Calculated properties

We ran DFT-r2SCAN on LaSc3 (Imm2) and found that its Sc–Sc nearest-neighbor distance is 3.25 Å and its closest La–Sc contact distance is 3.33 Å.